Calculated properties

Crystal & Theory & Remark & Energy of reaction with all species adsorbed separately [eV] \\
\hline
the reaction SiO* → O* + Si* on Ru(0001) & optB88-vdW//rev-vdW-DF2 & not checked against measurements & -0.37 \\
conversion of adsorbed CH$_3$C(CH)O and adsorbed oxygen into adsorbed CH$_3$C(C)O and adsorbed OH on Mo(321) & optB88-vdW//rev-vdW-DF2 & not checked against measurements & 0.11 \\